When Y3Cu5 in Cmcm is calculated with r2SCAN, harmonic, the lowest optical phonon at Γ (negative if imaginary) by r2SCAN is 26 cm⁻¹, the highest phonon at Γ without the LO shift by r2SCAN is 224 cm⁻¹, the lowest phonon among the waves that double the cell (negative if imaginary) by r2SCAN is 12 cm⁻¹, the most imaginary phonon (negative, or 0 if there is none) by r2SCAN is 0 cm⁻¹, the top of the phonon spectrum by r2SCAN is 229 cm⁻¹ and the mean phonon frequency by r2SCAN is 131 cm⁻¹.

We ran r²SCAN on Zr3W2N6 in R-3m and found that its volume is 11.8 Å³ per atom.

When MoGa$_{2}$ in Fddd is calculated with r²SCAN, the magnetic moment is 0.00 μB per atom.

We ran r²SCAN on Rb$_{2}$MgAlGe$_{2}$ in Pccm and found that its shear modulus is 14 GPa and its Young's modulus is 35 GPa.

When ZrNb2C2 in Fddd is calculated with r²SCAN, the shear modulus is 93 GPa and the Young's modulus is 242 GPa.

We ran r²SCAN on Cs$_{3}$ZnF$_{5}$ in I4/mcm and found that its calculated band gap is 5.19 eV.

When tetragonal TiIr is calculated with GGA-PBEsol, the magnetic moment is 0.00 μB per atom.

When H in an interstitial position (H$_{i}$) in Cu$_{3}$Hg$_{2}$I$_{7}$ in C222$_{1}$ is calculated with r2SCAN+rVV10, against HSE06's band edges, the defect's donor level, below the conduction-band bottom is 0.83 eV, the defect's acceptor level, above the valence-band top is 0.71 eV, the defect's deepest level, from the nearer band edge is 0.71 eV and the formation energy of interstitial H⁺ at the valence-band top is 1.23 eV.

We ran r²SCAN on Cu3Rh2IrO6 in C2/m and found that its formation energy is -0.72 eV per atom.

When Ba2(BO3)I in P-3m1 is calculated with an estimate of Ce³⁺'s light (r2SCAN+U ΔSCF and a learned potential's force constants, scaled to measurement), the estimated energy of Ce³⁺'s 5d-4f emission is 3.06 eV.

When the (011) face of TaNb$_{3}$Pt$_{4}$In$_{3}$Ga in I222 is calculated with r2SCAN+rVV10, the work function is 4.27 eV.

When Ta$_{3}$W$_{2}$AuSb in I4/mmm is calculated with r²SCAN, the formation energy is -0.07 eV per atom.

We ran r²SCAN on OsTaO$_{6}$ in Fm$\bar{3}$m and found that its bulk modulus is 236 GPa.

We ran r2SCANh on Ca$_{3}$Ga$_{3}$TaSi$_{2}$O$_{14}$ in P321 and found that its calculated band gap is 5.71 eV.

When the (20$\bar{2}$1) face of MgBe$_{2}$N$_{2}$ in P6$_{3}$/mmc is calculated with r²SCAN (remark: may be polar), the surface energy is 1.78 J/m².

We ran r²SCAN on the (101) face of Sc$_{3}$BO$_{6}$ in Pnma and found that its surface energy is 1.49 J/m².